{"formula": "wurtzite aluminum nitride", "sg": "P63mc", "case": "magnesium-beryllium pair (Mg_Al–Be_Al), charge 0, spin 1, about C1 symmetry, nucleus: Al with 4 N at 1.83 to 1.89 Å, 1.89 Å from the atom with the most spin", "xc": "PBEsol on HSE06 geometries", "remark": "the isotropic part lacks core polarization", "isotropic ²⁷Al HFCC [MHz]": -10.6, "axial part b of the aluminum-27 hyperfine interaction (A∥ = A_iso + 2b) [MHz]": 0.24}
{"formula": "alpha-aluminum oxide", "case": "molybdenum on the aluminum site, charge -1, spin 1, about C3 symmetry, nucleus: Al with 6 O at 1.80 to 2.00 Å, 3.29 Å from the atom with the most spin, mean of 3 alike", "xc": "r2SCAN on HSE06 geometries", "remark": "the isotropic part lacks core polarization", "isotropic ²⁷Al HFCC [MHz]": 7.12, "axial part b of the aluminum-27 hyperfine interaction (A∥ = A_iso + 2b) [MHz]": 0.63}